HSE gives the point defect N$_{O}$ in rutile SnO$_{2}$ (space group P4$_{2}$/mnm) (charge 0, spin 1/2, about C2v symmetry, nucleus: Sn with 5 O at 2.03 to 2.07 Å and 1 N at 2.10 Å, 2.1 Å from the atom with the most spin) (remark: the isotropic part lacks core polarization) an a$_{iso}$(¹¹⁹Sn) of 313 MHz and an axial component b of the tin-119 hyperfine tensor (A∥ = A$_{iso}$ + 2b) of 9.26 MHz. rev-vdW-DF2//r2SCAN+rVV10 predicts that the reaction [C6H6N]* + MoCl5 → Cl* + [C6H6N]MoCl4 at a full inhibitor layer of aniline (bound by aniline + OH* → C6H6N* + H2O; 4.2 per nm²) on native copper oxide modeled as Cu$_{2}$O(100) with 5.6 bridging OH nm⁻² (A = 1.43 nm² per cell) (remark: not checked against measurements; a surface atom is drawn up, over an unknown barrier; from a constrained structure, not a true saddle; its electronic state is in doubt; the adsorbed precursor is ionized, so this holds only at about one per cell) has an activation barrier relative to the adsorbed state of 2.33 eV. DD-r2SCAN gives O$_{i}$-O$_{i}$ in bixbyite In$_{2}$O$_{3}$ (space group Ia$\bar{3}$) (lowest-energy configuration for each charge state) (remark: the pair may not be bound; not checked against measurements) a P$_{min}$ (q = +2, E$_{F}$ at VBM), lowest principal value of the elastic dipole tensor P$_{ij}$ (P > 0 for expansion) of 15.2 eV, an intermediate principal double-force moment of the defect (elastic dipole, positive = expansive), charge +2, Fermi level at the top of the valence band of 18.1 eV and a largest eigenvalue of the defect force-dipole tensor at charge +2, with the Fermi level at the valence band edge (positive when the defect expands the lattice) of 26.8 eV. ωB97X-D3(BJ) predicts that gaseous WF4Cl2⁻ (doublet, anion of: dichlorotetrafluorotungsten) has a charge on the W atom from Hirshfeld population analysis (HPA) of 0.61 e, a minimum Hirshfeld atomic charge q(F) of -0.28 e, a maximum F partial atomic charge (Hirshfeld) of -0.22 e, a net charge on each Cl atom from Hirshfeld population analysis of -0.31 e, a net Hirshfeld spin population at the W site of 0.77 and a lowest Hirshfeld spin population among the fluorine atoms of 0.00. transition-state theory on rev-vdW-DF2//r2SCAN+rVV10 gives the reaction Ru(chd)(CO)3 → C9H7O3Ru* + H* (by C-H scission; Ru(chd)(CO)3 = tricarbonyl(1,3-cyclohexadiene)ruthenium) on bare tungsten(110) (in-plane cell area 1.13 nm², pressure of the gas 10 Pa) (remark: this method missed its lab check on sticking probabilities; with estimated vibrations) a log k (base 10, k in s⁻¹) for the surface reaction from the adsorbed state at 250 °C of -2.1. PBEsol ΔSCF on r2SCAN+rVV10 geometries predicts that an Al atom (in C2H6Al; bonded to 2 C, and to 2 Ru of the surface) of reacted AlMe2Cl (split into C2H6Al (on Ru) and Cl (on Al and Ru)) on RuAl(110) (clean surface) (adsorbed at an areal density of 1.00/nm²) (remark: its lab check passed, but had no case like this; its calibration, in a metal, may not carry over; other products may be lower) has a binding energy of the Al 2p3/2 photoemission line (zero at the Fermi level, calibrated using one measured line) of 72.61 eV. LAK with a full core hole on r2SCAN geometries gives an O atom (neighbours Zn at 1.96 Å (which has 4 O), Zn at 2.08 Å (4 O), Zn at 2.11 Å (4 O), In at 2.14 Å (5 O)) in low-density amorphous InGaZnO$_{4}$ (5.24 g/cm³) (defect-free quenched configuration #4, spectral broadening 1 eV, measured ZnO peak used as the energy calibration standard) (remark: not checked against measurements; a learned potential made the glass) a X-ray absorption cross-section σ at O K-edge peak 1 of 2 of 1.11 Mb and a X-ray absorption cross-section σ at the 2nd of 2 O K-edge peaks of 0.38 Mb. DD-PBE0 gives Cl_O in amorphous In-Ga oxide (In:Ga = 1:2) (oxygen position formerly bound to one gallium (1.82 Å) and two indium atoms (2.10, 2.21 Å)) (remark: a learned potential made the glass; not checked against measurements; one site in one model) a reaction energy for filling the oxygen vacancy with ½Cl$_{2}$ (charge state 0 → +1, Fermi level at the CBM, negative if favorable) of -1.60 eV and a reaction energy for filling the oxygen vacancy with ½Cl$_{2}$ (charge state +2 → +1, Fermi level at the CBM, negative if favorable) of -3.10 eV. r²SCAN predicts that the point defect Mg$_{Be}$ in wurtzite BeO (space group P6$_{3}$mc) (neutral charge state) has an off-center displacement of Mg of 0.04 Å. PBEsol on HSE06 geometries gives the model's 2 Ge atoms bonded to three Ge and one N in the Ge in a stack of nitrided GeO$_{2}$ film on the Ge(001) substrate (remark: atoms' shifts narrowly missed their lab check; one small model of the interface) an average initial-state Ge 2p core-level binding energy shift with respect to the mean line position within the germanium of 0.03 eV, a lowest initial-state contribution to the Ge 2p chemical shift from the mean peak position inside the germanium of -0.17 eV and a highest Ge 2p binding energy shift in the initial-state approximation, referenced to the average inside the germanium of 0.22 eV. r2SCAN on HSE06 geometries predicts that Ge on Si's site next to interstitial Fe in diamond cubic Si (space group Fd-3m) (charge +1, spin 3/2, about Cs symmetry, nucleus: Si with 4 Si at 2.33 to 2.39 Å and 1 Fe at 2.47 Å, 2.47 Å from the atom with the most spin) (remark: the isotropic part lacks core polarization) has a ²⁹Si a$_{iso}$ of 1.91 MHz and an anisotropic HF interaction constant b for ²⁹Si (defined by A∥ = a + 2b) of 1.23 MHz. RPBE ΔSCF on r2SCAN+rVV10 geometries gives a surface Ti atom (bonded to H and 5 N; 0.1 Å above the adsorbate-free surface's top heavy atom) beside reacted HF (split into F (on Ti) and H (on Ti)) on bare TiN(100) (coverage 0.86 per nm²) (remark: its lab check passed, but had no case like this; other products may be lower) a Ti 2p3/2 relative binding energy (substrate line set to zero) of 0.21 eV.